{"compound": "trigonal WCoGe", "space_group": "P31m", "system": "Sb at the Ge position (Sb_Ge) (9-fold site), 1/9 substitution", "method": "optB88-vdW", "near-Fermi-level density of states (DOS, window half-width ≈ 0.4 eV) [states/eV per atom]": 1.032, "DOS spin polarization near EF [%]": -12.35, "cell spin magnetic moment [μ_B]": 7.093, "maximum atom-resolved spin moment [μ_B]": 0.624}
{"compound": "rhombohedral lanthanum cobalt manganese oxide (La₂CoMnO₆)", "space_group": "R3̄", "method": "r2SCAN+rVV10", "near-Fermi-level density of states (DOS, window half-width ≈ 0.4 eV) [states/eV per atom]": 0.277, "DOS spin polarization near EF [%]": -99.25, "maximum atom-resolved spin moment [μ_B]": 2.752}
{"compound": "monoclinic Ca₃Mg₇Ag₄", "space_group": "C2/m", "system": "In at the Mg position (In_Mg) (site 2 of 4), 1/21 substitution", "method": "HSE06", "near-Fermi-level density of states (DOS, window half-width ≈ 0.4 eV) [states/eV per atom]": 0.445}
{"compound": "tetragonal HfPd₁₂In₃", "space_group": "P4/mmm", "method": "MS1", "near-Fermi-level density of states (DOS, window half-width ≈ 0.4 eV) [states/eV per atom]": 0.655}
{"compound": "rhombohedral Ag₃Cu₂", "space_group": "R3̄m", "system": "Fe at the Cu position (Fe_Cu) (next to 3 Ag and 9 Cu), 1/16 substitution", "method": "r2SCAN", "near-Fermi-level density of states (DOS, window half-width ≈ 0.4 eV) [states/eV per atom]": 0.308, "DOS spin polarization near EF [%]": -10.32, "cell spin magnetic moment [μ_B]": 2.881, "maximum atom-resolved spin moment [μ_B]": 3.086}
{"compound": "orthorhombic MgZn₆Ga₂", "space_group": "Immm", "system": "neutral Ga vacancy defect (Vac_Ga), 27-atom supercell", "method": "r2SCAN", "near-Fermi-level density of states (DOS, window half-width ≈ 0.4 eV) [states/eV per atom]": 0.289}
{"compound": "tetragonal Ti₃Cu₄", "space_group": "I4/mmm", "system": "Mg at the Ti position (Mg_Ti) (10-fold site), 1/15 substitution", "method": "r2SCAN", "near-Fermi-level density of states (DOS, window half-width ≈ 0.4 eV) [states/eV per atom]": 0.498, "DOS spin polarization near EF [%]": 2.60, "cell spin magnetic moment [μ_B]": 0.994, "maximum atom-resolved spin moment [μ_B]": 0.216}
{"compound": "tetragonal CrPd₅P", "space_group": "P4/mmm", "system": "neutral P-on-Cr antisite defect (P_Cr), 28-atom supercell", "method": "HSE06", "near-Fermi-level density of states (DOS, window half-width ≈ 0.4 eV) [states/eV per atom]": 0.283, "DOS spin polarization near EF [%]": 40.91, "cell spin magnetic moment [μ_B]": 11.89, "maximum atom-resolved spin moment [μ_B]": 3.845}
{"compound": "tetragonal YScGa", "space_group": "P4/nmm", "method": "HISS", "near-Fermi-level density of states (DOS, window half-width ≈ 0.4 eV) [states/eV per atom]": 0.723}
{"compound": "orthorhombic Co₆Mg₃AlSi₂", "space_group": "Immm", "method": "r2SCAN", "near-Fermi-level density of states (DOS, window half-width ≈ 0.4 eV) [states/eV per atom]": 0.295, "Voigt–Reuss–Hill shear modulus [GPa]": 121.2, "modulus of elasticity (Hill average) [GPa]": 295.3, "enthalpy of mixing ΔH_mix from the Fm3̄m end members Co₂MgSi and Co₂MgAl [meV/atom]": -23.39, "Poisson's ratio from the Hill-averaged bulk and shear moduli": 0.218, "speed of sound (longitudinal, polycrystalline) [km s⁻¹]": 7.397}
{"compound": "wolfram (W)", "system": "substitutional Li dopant (Li_W), 1/32 substitution", "method": "optB88-vdW", "near-Fermi-level density of states (DOS, window half-width ≈ 0.4 eV) [states/eV per atom]": 0.454}
{"compound": "α′-Ag₃In", "system": "Ni at the Ag position (Ni_Ag), 16.7% Ni doping", "method": "r2SCAN", "near-Fermi-level density of states (DOS, window half-width ≈ 0.4 eV) [states/eV per atom]": 0.373}
{"compound": "tetragonal HfNi₆Sb", "space_group": "P4/mmm", "method": "r2SCAN", "near-Fermi-level density of states (DOS, window half-width ≈ 0.4 eV) [states/eV per atom]": 0.529}
{"compound": "PdZrWSe₆", "system": "neutral Se vacancy defect (Vac_Se) (site 2 of 6) in a sheet, 27-atom supercell", "method": "PBEsol", "near-Fermi-level density of states (DOS, window half-width ≈ 0.4 eV) [states/eV per atom]": 0.311}
{"compound": "orthorhombic Mo₂₀B₁₁C", "space_group": "C222", "method": "r2SCAN", "near-Fermi-level density of states (DOS, window half-width ≈ 0.4 eV) [states/eV per atom]": 0.505}
{"compound": "tetragonal TaTiRu₂", "space_group": "P4/mmm", "method": "HSE06", "near-Fermi-level density of states (DOS, window half-width ≈ 0.4 eV) [states/eV per atom]": 0.706}